Calculated properties

amorphous gallium-zinc oxide (1:5 Ga:Zn), O atom (bonded to 1 Ga and 3 Zn; 3.84 Å from the defect) at an O vacancy holding two H (charge +2; as one H on metal and a hydroxyl; the missing O was bonded to 4 Zn; nearest metals Zn at 1.9 Å, Zn at 2.0 Å, Zn at 2.4 Å, Zn at 2.7 Å and Zn at 3.5 Å) by LAK on r2SCAN geometries (remark: such values missed their lab check; a learned potential made the glass) -> ¹⁷O QCC (C_Q) 2.30 MHz
[MoO₂(C₄H₄O₅)(OH)(H₂O)]⁻(aq), distorted octahedral, singlet, ligand bound by 1 alcohol O and 1 carboxyl O, protonated at carboxyl O; ligand, in any protonation state: L-malate by B3LYP-D4/C-PCM with no outer waters -> highest harmonic vibrational frequency 3806 1/cm
reaction AlH2(acac)* → AlH(acac)* + H* on Al/Cu-terminated η2-CuAl(001) (axes b < c < a), acac: acetylacetonate by rev-vdW-DF2 -> breaking Al-H bond distance at the TS 3.55 Å, magnitude of the TS imaginary frequency with the slab atoms held fixed 502 1/cm, net QTAIM charge on the adsorbate in the transition state -1.82 e, change in forward activation energy on including zero-point energy -0.06 eV
SnO₂ glass, one Ar atom by PBE0-D3(BJ) on r2SCAN+rVV10 geometries (remark: not checked against measurements; a learned potential made the glass) -> E(host + gas) − E(host) − E(free gas) at the most stable site (median of 5 cells) 1.70 eV
amorphous gallium-zinc oxide (5:1 Ga:Zn), O atom (bonded to 2 Ga and 1 Zn at 1.81 to 2.01 Å), defect-free, melt-quenched sample 5 by HSE06 on r2SCAN geometries (remark: such values missed their lab check; a learned potential made the glass) -> ¹⁷O QCC (C_Q) 5.41 MHz
(111)-oriented germanium in which every top surface atom carries one H atom, etch step Cl2(g) → Cl (on a further Ge) + Cl (on a further Ge), with the surface's Ge-Ge and Ge-Ge parted, and Ge-H formed (the first reaction of Cl2 near the Ge-Ge back bond of (*Ge)GeCl3; once the site has reacted with 2 HCl), 1.25 nm² supercell by r2SCAN+rVV10 (remark: this method missed its lab check on barriers; another bond may react more easily) -> forward barrier from the adsorbed state 0.62 eV, transition-state energy relative to the separated reactants 0.30 eV, reverse activation barrier 1.12 eV, overall Ea (max. rise from any state to a later state) 0.62 eV
zinc-blende InP (space group F-43m), C on P's site next to Cd on In's site, charge -1, spin 1/2, about C3v symmetry, nucleus: In with 4 P at 2.55 to 2.57 Å, 6.57 Å from the atom with the most spin, mean of 3 alike by DFT-HSE06 (remark: the isotropic part lacks core polarization) -> Fermi contact hyperfine parameter a of ¹¹⁵In 9.71 MHz, ¹¹⁵In dipolar hyperfine coupling T (A∥ = A_iso + 2T) 3.33 MHz
SiO₂(101) surface (α-cristobalite) bearing 4.9 OH/nm² as single silanols, reaction O-SnMe(NMe2)2* + O3 → O-Sn(NMe2)2(OOOMe)* (oxidant's insertion; following O-H* + SnMe(NMe2)3 → O-SnMe(NMe2)2* + HNMe2; the grafted Sn is bonded to one O of the surface), surface cell area 1.63 nm² by r2SCAN+rVV10 (remark: not checked against measurements; a spin crossing wasn't calculated; a structure isn't fully relaxed; its electronic state is in doubt; one determinant describes ozone poorly; the surface has already gained unpaired spins) -> Ea (relative to the adsorbed state) 1.03 eV
SiH₂N(CH₃)₂* → SiHN(CH₃)₂* + H* on Si-terminated HfSi(210) (b < c < a) by r2SCAN+rVV10//rev-vdW-DF2 (remark: not checked against measurements) -> ΔE_rxn (species adsorbed separately) 0.11 eV
BN, knocked-on nitrogen atom, hexagonal BN structure, atom with 3 B neighbours, 192 atoms at 0 K, lattice from r2SCAN+rVV10, recoil direction [0.16 -1 0.84 0.47] (60° from a bond), passing 1.0 Å from the N atom 4.2 Å along the path, one run with a 24.8 eV recoil by r2SCAN molecular dynamics -> excess potential energy over the defect-free crystal at t = 2.43 fs 2.72 eV, excess potential energy over the defect-free crystal at t = 3.66 fs 4.79 eV, excess potential energy over the defect-free crystal at t = 5.6 fs 7.58 eV, excess potential energy over the defect-free crystal at t = 7.7 fs 10.18 eV, excess potential energy over the defect-free crystal at t = 11.66 fs 13.50 eV, excess potential energy over the defect-free crystal at t = 17.53 fs 16.75 eV
AlIr (space group Pm3̄m), vacancy-mediated migration of Mo, substituting for Al, as a complex with a vacant Al site by RPBE on r2SCAN geometries (remark: the same calculation in r2SCAN missed its lab check) -> diffusion activation energy at constant vacancy concentration 3.05 eV
(0001) face of wurtzite-structure ZnO after hydroxylation, carrying 5.6 OH bridges per nm², surface Zn atom (bonded to 3 O, and to Cl of the adsorbate; 1.3 Å below the adsorbate-free surface's top heavy atom) beside intact adsorbed AlCl3, surface concentration Γ = 0.92 nm⁻² by HSE06 ΔSCF on r2SCAN+rVV10 geometries (remark: its lab check passed, but had no case like this; the slab has an unscreened polarization field; partly dissociated, with a bond stretched by over 18%; the slab's own field lowers the top's lines by roughly 0.2 eV against the substrate's; its calibration, in a metal, may not carry over; at best metastable, as a reacted form is lower; a bond of the surface opens) -> Zn 2p3/2 binding energy (referenced to the vacuum level of the adsorbate-free surface, calibrated to one measured line) 1024.66 eV
TaN (space group P-62m), B migration by the interstitial mechanism, at rest B takes a site of N and pushes that atom out, at the highest saddle for diffusion along [001], B next to 1 N, host N displaced off the lattice sites by DFT-r2SCAN -> energy ħω of the lower of the two B modes transverse to the diffusion path (frozen lattice) 43 meV, higher vibrational energy ħω of B perpendicular to the migration path (host atoms fixed) 178 meV
amorphous In-Ga-Zn oxide (In:Ga:Zn = 1:3:6), O atom (of those within 4 Å) whose 1s level changes most at an O vacancy (charge +2) by LAK with a full core hole on r2SCAN geometries (remark: such values missed their lab check; a learned potential made the glass; some sites aren't minima in HSE06; most sites include a lasting rearrangement of the glass) -> mean O K-edge XAS centroid shift over 37 sites, relative to the same atom in the defect-free structure -0.09 eV, ΔE_centroid (O K-edge XAS, same atom with defect minus without, min over 37 sites) -0.76 eV, O K-edge XAS center-of-mass shift relative to the same atom with no defect (top of the range over 37 sites) 0.39 eV, 1σ spread in the O K-edge centroid shift across 37 sites 0.26 eV, first-moment (centroid) shift ΔE of the O K-edge absorption versus the same atom in the defect-free host, mean for the 4 sites coordinated to 2 Ga and 1 Zn -0.11 eV, first-moment (centroid) shift ΔE of the O K-edge absorption versus the same atom in the defect-free host, mean for the 3 sites coordinated to 2 Ga and 2 Zn -0.41 eV
cleavage of the Si-H bond of SiH(GeH₃)₂-H (a cluster model of SiGe) by HF₂⁻ with NH₄⁺ in aqueous solution, 3 extra explicit H2O, [preassociated etchant] = 1 M, associative mechanism by LC-ωPBE-D3(BJ)/SMD//B3LYP-D4 (remark: this method missed its lab check; the change with temperature is unreliable) -> lg(k/s⁻¹) per bond from Eyring theory at 80 °C and c(preassociated etchant) = 1 mol/L -1.1
otherwise H-saturated Si(001)(2×1), reaction Si3H8(g) → Si3H7* + H* (dissociative adsorption) at neighbouring atoms of two dimers in one row (bare Si and bare Si), surface cell area 2.36 nm² by HSE06-D3(BJ)//r2SCAN+rVV10 (remark: r2SCAN+rVV10 missed its lab check on barriers) -> Ea (relative to the adsorbed state) 0.19 eV, transition-state energy relative to the separated reactants -0.70 eV, barrier for the reverse reaction 2.20 eV, energetic span of the reaction path (largest rise from any state to a later one) 0.19 eV
triply charged cation [Rh(C₆H₅N₃)(H₂O)₅]³⁺ in water, octahedral, singlet, ligand bound by 1 ring N, protonated at ring N; ligand, in any protonation state: benzotriazole by B3LYP-D4/C-PCM with no outer waters -> highest harmonic vibrational frequency 3766 1/cm
surface reaction SiH₄_ad → SiH₃_ad + H_ad on Si-terminated NbSi₂(101̄2) in the presence of 16.9 coadsorbed Nb per nm², 1.53 nm² surface supercell by r2SCAN+rVV10//rev-vdW-DF2 (remark: the same calculation in rev-vdW-DF2 missed its lab check on clean surfaces' barriers; the surface itself rearranges; counts from the reactant's rearranged layer; the layer is metastable) -> transition-state level on the energy profile, with the gas-phase reactant as zero -2.54 eV
zinc blende ZnO with Mn on 8.33% of the cation sites, stress-free, one quasi-random Zn44Mn4O48 cell by r2SCAN+rVV10 (remark: not checked against measurements) -> cell length a 4.554 Å
monoclinic ZrO₂ (space group P2₁/c), F-F pair (F_O–Fᵢ), charge +1, spin 1/2, on the O site with 3 Zr at a mean 2.09 Å, about C1 symmetry, nucleus: Zr with 6 O at 2.05 to 2.29 Å and 2 F at 2.25 to 2.30 Å, 2.29 Å from the atom with the most spin by DFT-HSE06 (remark: the isotropic part is numerically unsure by about 3 MHz; the isotropic part lacks core polarization) -> ⁹¹Zr Fermi contact term A_iso 6.67 MHz
the aqueous cleavage of the Ge-N bond of GeF3-NHGe(OH)3 (a cluster model of the oxidised surface of a nitride of Ge) by H2O2 (keeping its O-O bond), 3 further explicit waters, etchant at 1 mol/L, an alternative to the lowest path found, associative path by r2SCAN-D4/SMD//B3LYP-D4 (remark: this method missed its lab check; rough, as a constrained structure stands in for a saddle) -> activation free energy at 25 °C (largest rise from the reactants or any earlier minimum) 49.5 kJ mol⁻¹
Ti diffusion along the Σ17 (530)[001] symmetric tilt grain boundary in bcc Mo by RPBE (remark: the same calculation in r2SCAN missed its lab check; may depend on the cell's width) -> change in diffusion activation energy from bulk to boundary (direction of lowest activation energy) -1.52 eV, activation enthalpy of s·δ·Dgb relative to volume diffusion, lowest-energy direction -1.43 eV
TaP (space group I4₁md), unsupported (112) film with a thickness of 3.04 nm, made, asymmetric slab of 28 atomic layers, Ta-terminated top surface by PBEsol on rescaled r2SCAN geometries (remark: not checked against measurements) -> excess energy with respect to bulk at 0 K 0.163 eV atom⁻¹, (E − E_bulk)/A at 0 K (A the nominal surface area) 2.55 J m⁻²
Al replacing Si near the interface of SiO₂ on the polar Al₀.₂₅Ga₀.₇₅N surfaces, 5.7 Å into the amorphous SiO2 from interface 2, the N face, (000-1), of Al0.25Ga0.75N against SiO2, at a site bonded to 4 O, Fermi level at the VBM of Al0.25Ga0.75N, against fcc Al and Si by DFT-HSE06 (remark: one site in one model; includes a wider rearrangement of the stack; not converged with the cell's size; a hybrid's energy for a metal is a doubtful reference; not checked against measurements) -> E_form(q = +2) 1.35 eV
gaseous BH(PH3), name: hydrido(phosphine)boron by binary-encounter-Bethe (BEB) theory on G0W0 levels//ωB97X-D3(BJ) (remark: not checked against measurements) -> total EI cross section (50 eV) 8.03 Å², total EI cross section (70 eV) 7.99 Å², total EI cross section (100 eV) 7.38 Å², total EI cross section (200 eV) 5.42 Å², total EI cross section (500 eV) 3.00 Å², total EI cross section (1000 eV) 1.78 Å²
amorphous InGaZnO_x (In/Ga/Zn molar ratio 1/1/2), O atom (neighbours Ga at 1.86 Å (which has 4 O), Zn at 2.07 Å (4 O), Zn at 2.19 Å (4 O), In at 2.20 Å (5 O); 2.89 Å from the defect) at an O vacancy (charge 0; the missing O was bonded to 1 In, 1 Ga and 2 Zn; nearest metals Zn at 1.8 Å, In at 1.9 Å, Zn at 1.9 Å, Ga at 2.5 Å and Zn at 3.4 Å) by LAK ΔSCF on r2SCAN geometries (remark: not checked against measurements; a learned potential made the glass) -> ΔEB(O 1s) with respect to the pristine-film O average 0.81 eV
Pr:HfO₂ in the non-polar Pbcn phase, with Pr on 12.5% of cation sites and compensating V_O on 3.12% of O sites, σ = 0, single SQS configuration, Hf₂₈Pr₄O₆₂ by HSE06 on r2SCAN+rVV10 geometries (remark: not checked against measurements; the polar phase is strongly distorted) -> energy relative to the polar o-phase (Pca2_1) 33.4 meV per formula unit
third transition state in the aqueous cleavage of the Si-O bond of Si(CH3)(OH)2-OSiH3 (a cluster model of a low-k organosilicate) by HF, 2 further explicit waters, etchant at 1 mol/L, associative path; at this point: Si-O breaks by ωB97M-V/SMD//B3LYP-D4 -> WBI of the Si–O bond to the leaving group 0.20, q_IAO(central Si) 1.86 e, leaving-oxygen IAO charge -0.87 e
β-Si₃N₄(0001) surface with 6.0 NH₂ and 6.0 NH groups per nm², C atom (in C6H18N3Zr; bonded to 2 H, N and C; one of 2 alike) of the adsorbed product of the step N-Zr(NEtMe)3* + NH3 → N-Zr(NH2)(NEtMe)2* + HNEtMe (earlier: Zr(NEtMe)4 binds at N-H and loses NEtMe as HNEtMe), surface concentration Γ = 0.67 nm⁻² by HSE06 ΔSCF on r2SCAN+rVV10 geometries (remark: its lab check passed, but had no case like this; the product may have lower forms) -> C 1s binding energy (referenced to the vacuum level of the adsorbate-free surface, calibrated to one measured line) 289.25 eV
amorphous CaMgSi2O6, reaction Ca-O + NH3 → Ca-NH2 + H-O of one molecule with one Ca-O bond, at one 2.31 Å bond picked for a low transition state and for a low product, with the attacked Ca bonded to 6 O, and the leaving O to 1 Si and 2 Ca at angles of 108° and 132° to the bond by PBE0-D3(BJ) on r2SCAN+rVV10 geometries (remark: barely checked against measurements; a learned potential made the glass; other bonds change too; probably about 0.2 eV too low, to judge by coupled cluster on molecules; the search is unsure in glasses with a metal; includes the molecule's move from another atom, where it may react more easily; the attacked bond doesn't fully break) -> barrier height from the molecule's lowest-energy configuration adjacent to the bond 1.08 eV
solid Sc(C11H20NO2)3 (C11H20NO2 has SMILES COCCN=C(C)C=C([O-])C(C)(C)C), molecular crystal, space group P1̄, Z = 2 in the primitive cell, hypothetical structure based on the Er analogue by PBE0-D4//rev-vdW-DF2 (remark: the same calculation in rev-vdW-DF2 missed its lab check on differences between like compounds) -> static-lattice sublimation energy 142.0 kJ mol⁻¹, enthalpy of sublimation at 298 K, estimated as the static sublimation energy minus 2RT 137.0 kJ mol⁻¹, D4 contribution to ΔE_sub (static) 189.7 kJ mol⁻¹
β-Ga₂O₃ (space group C2/m), Al-vacancy pair (Al_Ga–Va_O), CN(Ga site) = 6 O at 2.00 Å on average, CN(O site) = 4 Ga at 2.01 Å on average, total moment 0 μ_B in the +2 charge state and 1 μ_B in the +1 charge state, using the metastable structure of the +1 charge state by DFT-r2SCAN (remark: one charge is never the lowest (negative U); it has rearranged away from the named sites; the pair isn't bound at some charges; from an extrapolated curve; such values missed their lab check) -> reorganization energy in charge state +1, from the optimized geometry of charge state +2 0.70 eV, Huang-Rhys parameter for charge state +1, from the relaxed geometry of charge state +2 26